First-principles data

L10 FePt [P4/mmm], dilute Zn solute; r2SCAN (remark: it replaces Fe); solution energy referenced to the solute chemical potential at saturation 0.15 eV; solute misfit volume 1.0 Å³ per solute atom
L10 NiCu [P4/mmm, tetragonal], Mg at infinite dilution; r2SCAN (remark: it replaces Ni); solution energy referenced to the solute chemical potential at saturation 0.14 eV; solute misfit volume 5.0 Å³ per solute atom
trigonal V₆C₅, Cu at infinite dilution; r2SCAN (remark: it replaces V); solution energy referenced to the solute chemical potential at saturation 2.46 eV; solute misfit volume 0.8 Å³ per solute atom
L12 titanium trialuminide, Si at infinite dilution; r2SCAN (remark: it replaces Al); solution energy referenced to the solute chemical potential at saturation 0.82 eV; solute misfit volume -3.0 Å³ per solute atom
eta2-CuAl, In at infinite dilution; r2SCAN (remark: it replaces Al); solution energy referenced to the solute chemical potential at saturation 0.35 eV; solute misfit volume 6.6 Å³ per solute atom
anti-CdI2-type tantalum hemicarbide, Rh at infinite dilution; r2SCAN (remark: it replaces Ta); solution energy referenced to the solute chemical potential at saturation 1.99 eV; solute misfit volume -3.3 Å³ per solute atom
D03 FeCo₃, As at infinite dilution; r2SCAN (remark: it replaces Co); solution energy referenced to the solute chemical potential at saturation 0.37 eV; solute misfit volume 2.8 Å³ per solute atom
Ti₃Rh₂In₃ [P6̄2m, hexagonal], Si at infinite dilution; r2SCAN (remark: it replaces Rh); solution energy referenced to the solute chemical potential at saturation 1.06 eV; solute misfit volume 0.0 Å³ per solute atom
Hf3Al3C5 [P63/mmc], dilute Cu solute; r2SCAN (remark: it replaces Al); solution energy referenced to the solute chemical potential at saturation 1.27 eV; solute misfit volume -0.9 Å³ per solute atom
metacinnabar (mercury sulfide), Cr at infinite dilution; r2SCAN+rVV10 (remark: it replaces Hg); solution energy referenced to the solute chemical potential at saturation 1.62 eV; solute misfit volume -11.4 Å³ per solute atom; impurity magnetic moment 3.2 Bohr magnetons
A15 Nb3Ge [Pm-3n], dilute Ga solute; r2SCAN (remark: it replaces Ge); solution energy referenced to the solute chemical potential at saturation 0.05 eV; solute misfit volume 0.7 Å³ per solute atom
Ti₅Ge₃ [P6₃/mcm, hexagonal], P at infinite dilution; r2SCAN (remark: it replaces Ge); solution energy referenced to the solute chemical potential at saturation 0.11 eV; solute misfit volume -4.4 Å³ per solute atom